Simulation summary

## diffusive transport of nickel along the Rh(111)/TiN(111) coincidence interface (TiN terminated by Ti), surface cell ratio 16:13, misorientation 13.9°, ε1 = -0.4% and ε2 = -0.4% in TiN
PBEsol results
remark: the same calculation in r2SCAN missed its lab check; an idealized interface
excess energy of Ni on a substitutional site over the most favorable Ni configuration there: 0.00 eV